{"formula": "gaseous AuCl(C2H4)", "case": "name: chloro(ethylene)gold", "xc": "r2SCAN-D4//ωB97X-D3(BJ)", "remark": "not checked against measurements", "vertical ionization energy [eV]": 9.58, "adiabatic ionization energy [eV]": 9.56, "vertical electron affinity [eV]": 0.12, "adiabatic electron affinity [eV]": 0.93, "anion vertical detachment energy [eV]": 2.33}
{"formula": "tetragonal rutile SnO2", "case": "Ta_i center", "xc": "r²SCAN", "Bader charge of the Ta atom (defect charge +5) [e]": 2.95, "Bader charge of the Ta atom (defect charge +3) [e]": 2.63}
{"formula": "gas-phase dissociative ionization e⁻ + MeN=CH2 → CH2NCH2 + H⁺ + 2 e⁻", "case": "parent molecule: N-methylmethanimine", "xc": "ωB97M-V//ωB97X-D3(BJ)", "thermochemical threshold energy at 0 K [eV]": 17.17}
{"formula": "low-density amorphous structure of InGaZnO4 at 4.75 grams per cubic centimetre", "case": "Zn atom (neighbours O at 1.84, 1.87 and 1.94 Å; nearest metal Ga at 2.71 Å; 2.36 Å from the defect) at an O vacancy (charge +2; the missing O was bonded to 1 In, 1 Ga and 1 Zn; nearest metals In at 2.3 Å, Zn at 2.4 Å, Ga at 2.7 Å, Zn at 2.9 Å and Zn at 3.5 Å)", "xc": "r²SCAN", "remark": "such values missed their lab check; a learned potential made the glass; includes a lasting rearrangement of the glass", "quadrupole coupling C_Q of ⁶⁷Zn [MHz]": 50.4, "field-gradient asymmetry η": 0.50}
{"formula": "cubic Ga2PtLi", "sg": "#225", "observed": "a = 6.055 Å (filled CaF2 type)", "xc": "RPBE", "lattice constant a [Å]": 6.2307}
{"formula": "N on O's site in amorphous In-Ga-Zn oxide (In:Ga:Zn = 3:1:1)", "case": "at an O site originally bonded to Zn at 2.07 Å, In at 2.12 Å, In at 2.16 Å, In at 2.22 Å", "xc": "DD-PBE0", "remark": "a learned potential made the glass; not checked against measurements, and a related check on crystals missed; a single hole may be bound too weakly; one site in one model", "effective correlation energy U [eV]": -0.63}
{"formula": "fluorinated monoclinic HfO2(001), with 7.6 bridging F per nm²", "case": "O atom (bonded to Mo, and to Hf of the surface) of intact adsorbed MoO2Cl2, coverage 0.95 per nm²", "xc": "HSE06 ΔSCF on r2SCAN+rVV10 geometries", "remark": "not checked against measurements; one of several forms of this termination; the surface is metastable, as it has a lower form; partly dissociated, with a bond stretched by over 18%", "core-level O 1s binding-energy shift (relative to O bonded to Mo in gaseous MoO2Cl2) [eV]": -1.48}
{"formula": "rhombohedral AlLaO3", "sg": "#167", "case": "C_Al center", "xc": "HSE", "distance from the C atom to its nearest neighbour, O (charge +1) [Å]": 1.28, "displacement of the C atom from the lattice site (charge +1) [Å]": 0.95, "distance from the C atom to its nearest neighbour, O (charge 0) [Å]": 1.37, "displacement of the C atom from the lattice site (charge 0) [Å]": 0.77, "distance from the C atom to its nearest neighbour, O (charge -1) [Å]": 1.30, "displacement of the C atom from the lattice site (charge -1) [Å]": 1.55}
{"formula": "α-quartz GeO2", "sg": "P3121", "case": "Sn on Ge's site, in the growth that favours it most, with chemical potentials relative to the elements of -0.33 eV for Sn and 0 eV for Ge", "xc": "r2SCAN with HSE06 band edges + a polaron self-interaction correction", "remark": "not checked against measurements", "formation energy with Fermi level at valence band top (charge +1) [eV]": 0.28}
{"formula": "gaseous TaCl3(OH)", "case": "name: trichloro(hydroxo)tantalum", "xc": "PBE0-D3(BJ)//ωB97X-D3(BJ)", "remark": "not checked against measurements", "vertical ionization energy [eV]": 7.47, "adiabatic ionization energy [eV]": 6.69, "vertical electron affinity [eV]": 0.89, "adiabatic electron affinity [eV]": 1.44, "anion vertical detachment energy [eV]": 2.39}
{"formula": "splitting of surface-bound CH2NH2 into surface-bound CHNH2 and one hydrogen adatom on the (001) face of beta-Mo2N terminated by molybdenum and nitrogen", "xc": "RPBE//rev-vdW-DF2", "remark": "the program warned about an electronic state", "activation barrier from the adsorbed reactant [eV]": 0.92}
{"formula": "CsCl-type PdLu", "sg": "#221", "case": "r2SCAN-optimized geometry", "xc": "LAK + Boltzmann transport with a constant mean free path", "remark": "not checked against measurements", "transverse orbital magnetoresistance Δρ/ρ (averaged over three axes, with field times mean free path at 100 T nm) [%]": 0.51, "transverse orbital magnetoresistance Δρ/ρ (averaged over three axes, with field times mean free path at 1000 T nm) [%]": 15, "longitudinal orbital magnetoresistance Δρ/ρ (averaged over three axes, with field times mean free path at 100 T nm) [%]": 0.39, "longitudinal orbital magnetoresistance Δρ/ρ (averaged over three axes, with field times mean free path at 1000 T nm) [%]": 9.3}
{"formula": "adsorbed CH3CCH on Al/Ni-terminated NiAl(110)", "xc": "rev-vdW-DF2", "shortest bond from adsorbate C to surface Al [Å]": 2.02, "shortest bond from adsorbate C to surface Ni [Å]": 2.09, "C-H bond length within the adsorbate [Å]": 1.10, "longest C-C bond length within the adsorbate [Å]": 1.52}
{"formula": "OH-terminated amorphous SiO2 (4.1 OH nm⁻²)", "case": "reaction [CHO2]* + Mo(CO)6 → [CHO2]Mo(CO)5* + CO at a full inhibitor layer of HCOOH (bound by HCOOH + OH* → CHO2* + H2O; 4.1 per nm²), 1.45 nm² surface unit cell", "xc": "HSE06-D3(BJ)//r2SCAN+rVV10", "remark": "not checked against measurements; one patch of a glass that a learned potential made; the slab has a lower form", "reaction energy (from the separated reactants to the adsorbed products) [eV]": 0.32, "reaction energy (from the separated reactants to the separated products) [eV]": 0.52}
{"formula": "tetragonal Al3Ru2", "sg": "#139", "case": "diffusion of interstitial Cl", "xc": "PBEsol on rescaled r2SCAN geometries", "remark": "not checked against measurements; reaching this path from the most stable site may cost more", "migration barrier for diffusion in three dimensions (without zero-point energy) [eV]": 2.67, "migration barrier for diffusion in three dimensions (with zero-point energy from r2SCAN) [eV]": 2.66}
{"formula": "cubic zinc-blende AlN with 16.7% of the cations substituted by Lu", "case": "zero pressure, one Al40Lu8N48 SQS", "xc": "HSE06 on r2SCAN+rVV10 geometries", "remark": "not checked against measurements", "energy relative to the wurtzite phase [meV per formula unit]": 82.4}
{"formula": "cubic Si", "sg": "#227", "case": "Bi substituting for Si at the interstitial-type Frank partial, Burgers vector 1/3⟨111⟩, line along ⟨110⟩, fault plane (111), core structure: 5/7 ring, with every atom fourfold, one defect per 15.4 Å of line", "xc": "r²SCAN", "distance from Bi to its nearest atom (in the bulk, charge +1) [Å]": 2.62, "Löwdin charge of Bi (in the bulk, charge +1) [e]": 0.31}
{"formula": "crystalline W4Cl16S4", "case": "molecular crystal, sp. gr. P21/c, Z(primitive) = 2", "xc": "r2SCAN-D4//rev-vdW-DF2", "remark": "the same calculation in rev-vdW-DF2 missed its lab check on differences between like compounds; melting and decomposition are ignored", "log10 of the vapor pressure in Pa (0 °C)": 1.4, "log10 of the vapor pressure in Pa (25 °C)": 2.5, "log10 of the vapor pressure in Pa (50 °C)": 3.5, "log10 of the vapor pressure in Pa (100 °C)": 5.0, "sublimation temperature at a vapor pressure of 1 Torr [K]": 289}
{"formula": "N on O's site in amorphous In-Ga oxide (In:Ga = 1:1)", "case": "at an O site originally bonded to In at 2.05 Å, In at 2.06 Å, In at 2.09 Å", "xc": "HSE06 (relaxed in HSE06)", "remark": "a learned potential made the glass; not checked against measurements, and a related check on crystals missed; one site in one model", "effective correlation energy U [eV]": -0.13}
{"formula": "conversion of aqueous [Zn(H2O)6]²⁺ to [Zn(HO2)(H2O)5]⁺ by uptake of HO2⁻ and loss of H2O", "case": "ligand, in any protonation state: peroxide", "xc": "r2SCAN-D4/SMD//B3LYP-D4 with no outer waters", "remark": "the same calculation in ωB97M-V/SMD missed its lab check; the method's mean absolute error on like measurements is 8.8 log units", "log10 of the binding constant at 25 °C": 10.8}
{"formula": "SiCl adlayer on Si-terminated Mo5Si3(110)", "case": "1.01 nm² surface supercell", "xc": "RPBE//rev-vdW-DF2", "remark": "not checked against measurements; at best metastable in rev-vdW-DF2", "mean formation energy per adsorbate (9.9 per nm², against SiH4(g), HCl(g) and H2(g)) [eV]": -0.30}
{"formula": "the aqueous conversion of [Ga(C3H7NO2)(OH)(H2O)4]²⁺ (octahedral, singlet, ligand bound by 1 carboxyl O, protonated at amine N) to [Ga(C3H7NO2)(OH)(H2O)3]²⁺ (octahedral, singlet, ligand bound by 2 carboxyl O, protonated at amine N)", "case": "balanced by liquid water; ligand, in any protonation state: β-alaninate", "xc": "ωB97M-V/SMD//B3LYP-D4 with no outer waters", "remark": "not checked against measurements", "standard Gibbs energy change at 25 °C [kJ/mol]": 0.8}
{"formula": "amorphous Ga2O3", "case": "H atom (neighbours Ga at 1.69 Å (which has 4 O), Ga at 1.93 Å (3 O), Ga at 2.06 Å (3 O); nearest O at 2.42 and 2.46 Å) at an O vacancy holding one H (charge 0; as H on metal; the missing O was bonded to 3 Ga; nearest metals Ga at 1.6 Å, Ga at 1.8 Å, Ga at 2.0 Å, Ga at 3.2 Å and Ga at 3.4 Å)", "xc": "r²SCAN", "remark": "a learned potential made the glass; this form is never the stable one in HSE06", "net s spin on the atom (in its PAW sphere) [electrons]": 0.037}
{"formula": "β-Si3N4", "sg": "#176", "case": "Ti_i center, net spin moment: 2 μB for charge +2, 3 μB for charge +1", "xc": "DD-r2SCAN", "mass-weighted displacement ΔQ between the charge states (+2/+1) [amu^½ Å]": 0.65, "largest displacement of an atom between the charge states (+2/+1) [Å]": 0.04}